PBEsol run on O3PbSn (R-3) finished: arithmetic mean of the Voigt and Reuss shear moduli = 23.60 GPa, polycrystalline Young's modulus (Hill) = 59.11 GPa, elastic stiffness coefficient c11 = 154.4 GPa, elastic stiffness coefficient c12 = 64.91 GPa, elastic stiffness coefficient c13 = 24.66 GPa, elastic stiffness coefficient c33 = 18.36 GPa
PBEsol run on Cu2Ga5Ti (I4/mmm) finished: formation energy = -0.22 eV per atom